DFT results

We ran HSE06 on r2SCAN+rVV10 geometries on polar orthorhombic (Pca21) ZrO2 with C on 6.25% of the cation sites (stress-free, one quasi-random Zr30C2O64 cell, lowest unconstrained path found for polarization reversal in 32 formula units) and found that its theoretical Eg (at the transition state) is 4.86 eV.
We ran PBEsol + Landauer transport on Ru at the Σ5 (310)[001] symmetric tilt grain boundary of Cu (fcc) (sitting substitutionally on Cu positions, solute excess counted as 1.24 solute atoms per nm²) (remark: the same calculation in r2SCAN missed its lab check on pure metals' clean boundaries; what a magnetic solute adds depends strongly on the functional; the functionals differ on the solute's moment; may not be converged; its magnetic state is unsure) and found that its ΔγGB (specific resistance change from the clean GB) is 0.161 fΩ m², its ASR (area-specific resistance) is 0.313 fΩ m², its mean reflection coefficient for electrons is 26.4 % and its area-normalised Landauer conductance, G/A is 0.8442 ×10¹⁵ S/m².